{"compound": "Cu3AuAl4O8", "space_group": "R-3m", "method": "DFT (r2SCAN)", "bulk modulus [GPa]": 189}
{"compound": "protactinium cobalt telluride (PaCo4Te)", "space_group": "R3m, No. 160", "method": "DFT (r2SCAN)", "bulk modulus [GPa]": 139}
{"compound": "La12Nb4O27Se", "space_group": "P1", "method": "DFT (r2SCAN)", "bulk modulus [GPa]": 105}
{"compound": "scandium bromide (ScBr2)", "space_group": "P-3m1, No. 164", "method": "r²SCAN+D4", "bulk modulus [GPa]": 21}
{"compound": "BaZr2RuGe", "space_group": "P4/nmm", "method": "DFT-PBEsol", "bulk modulus [GPa]": 26}
{"compound": "Ni-Cu-Au compound NiCu2Au13", "space_group": "I4/mmm, No. 139", "method": "DFT (r2SCAN)", "bulk modulus [GPa]": 156}
{"compound": "cerium thorium oxide (CeThO4)", "space_group": "Fd-3m, No. 227", "method": "DFT (r2SCAN)", "bulk modulus [GPa]": 194}
{"compound": "Sr2CaSbBO3", "space_group": "P63/mmc", "method": "DFT (r2SCAN)", "bulk modulus [GPa]": 59}
{"compound": "Ti5Re3Ru", "space_group": "I4mm", "method": "DFT (r2SCAN)", "bulk modulus [GPa]": 205}
{"compound": "PtRb2TeO5", "space_group": "Cmcm, No. 63", "method": "DFT (r2SCAN)", "bulk modulus [GPa]": 77}
{"compound": "Zn5S3F4", "space_group": "P2_12_12, No. 18", "method": "r²SCAN+rVV10", "bulk modulus [GPa]": 92}
{"compound": "rubidium molybdenum nitride (Rb4Mo14N21)", "space_group": "P-6, No. 174", "method": "DFT (r2SCAN)", "bulk modulus [GPa]": 152}
{"compound": "Cd2TeS", "space_group": "R3m", "method": "r²SCAN+rVV10", "bulk modulus [GPa]": 50}
{"compound": "copper barium tin sulfide", "space_group": "I222, No. 23", "method": "DFT (r2SCAN)", "bulk modulus [GPa]": 33}
{"compound": "ZrGeAs", "space_group": "P4/nmm, No. 129", "method": "DFT (r2SCAN)", "bulk modulus [GPa]": 117}
{"compound": "TiGa4InSc3ZnO15", "space_group": "P2_1, No. 4", "method": "DFT (r2SCAN)", "bulk modulus [GPa]": 191}
{"compound": "strontium palladium fluoride (SrPdF6)", "space_group": "R-3, No. 148", "method": "r²SCAN+rVV10", "bulk modulus [GPa]": 29}
{"compound": "Nb5Ge2B", "space_group": "I4/mcm, No. 140", "method": "DFT (r2SCAN)", "bulk modulus [GPa]": 200}
{"compound": "neodymium magnesium aluminum sulfide (Nd3MgAlS7)", "space_group": "P6_3, No. 173", "method": "DFT (r2SCAN)", "bulk modulus [GPa]": 62}
{"compound": "holmium magnesium hafnium oxide (Ho2MgHfO6)", "space_group": "P2_1/c, No. 14", "method": "DFT (r2SCAN)", "bulk modulus [GPa]": 164}
{"compound": "lithium beryllium aluminum telluride (LiBe2AlTe4)", "space_group": "I-42m, No. 121", "method": "DFT (r2SCAN)", "bulk modulus [GPa]": 45}
{"compound": "NaMnAs", "space_group": "P4/nmm", "method": "DFT (r2SCAN)", "bulk modulus [GPa]": 40}
{"compound": "tungsten molybdenum carbide (W3MoC4)", "space_group": "P-6m2, No. 187", "method": "DFT (r2SCAN)", "bulk modulus [GPa]": 394}
{"compound": "Sr-Sn compound Sr53Sn27", "space_group": "F-43m, No. 216", "method": "DFT (r2SCAN)", "bulk modulus [GPa]": 26}
{"compound": "strontium hafnium nitride (Sr4Hf5N9)", "space_group": "P2_1/m, No. 11", "method": "DFT (r2SCAN)", "bulk modulus [GPa]": 156}
{"compound": "barium palladium chloride (BaPdCl6)", "space_group": "R-3, No. 148", "method": "DFT (r2SCAN)", "bulk modulus [GPa]": 23}
{"compound": "rubidium titanium oxide (RbTiO3)", "space_group": "C2/m, No. 12", "method": "DFT (r2SCAN)", "bulk modulus [GPa]": 49}
{"compound": "Sr4GeP4", "space_group": "P-43n", "method": "DFT (r2SCAN)", "bulk modulus [GPa]": 51}
{"compound": "strontium yttrium copper oxide (Sr2YCu3O6)", "space_group": "P4/mmm, No. 123", "method": "DFT (r2SCAN)", "bulk modulus [GPa]": 120}
{"compound": "Hf-Ta-Os-In compound Hf2TaOs4In", "space_group": "P4/mmm, No. 123", "method": "DFT (r2SCAN)", "bulk modulus [GPa]": 251}
{"compound": "Ti2TaW2C5", "space_group": "P63/mmc", "method": "DFT (r2SCAN)", "bulk modulus [GPa]": 327}
{"compound": "Zn8Ge3SiO16", "space_group": "P-4m2, No. 115", "method": "DFT (r2SCAN)", "bulk modulus [GPa]": 198}